Computed values

| Crystal | Case | Functional | Remark | Core-level N 1s binding-energy shift (relative to N bonded to 3 H in gaseous NH3) [eV] | Initial-state part of the N 1s shift (relative to N bonded to 3 H in gaseous NH3) [eV] | Final-state (screening) part of the N 1s shift (relative to N bonded to 3 H in gaseous NH3) [eV] |
|---|---|---|---|---|---|---|
| α-cristobalite SiO2(101) with 4.9 single silanols per nm² | N atom (in C8H20MoN3; bonded to 2 H and Mo; accepting an H bond from O) of the adsorbed product of the step O-Mo(NtBu)2(NMe2)* + NH3 → O-Mo(NtBu)2(NH2)* + HNMe2 (earlier: Mo(NtBu)2(NMe2)2 binds at O-H and loses NMe2 as HNMe2), coverage 0.61 per nm² | r2SCAN ΔSCF on r2SCAN+rVV10 geometries | not checked against measurements; the product may have lower forms | -1.43 | 1.15 | -2.58 |